Calculated properties

With MACE-MPA-0 (machine-learned potential), we obtain for GaBAsN (Cm, monoclinic) a volume per atom of 13.4 Å³ per atom.